Computed values

The point defect In_Hg in monoclinic Cd3HgS4 (space group Pm, monoclinic) (1 of 4 replaced) was studied in HSE06 hybrid DFT, where its calculated largest energy gap near the Fermi level equals 1.589 eV and its calculated HOMO-LUMO gap equals 0.000 eV.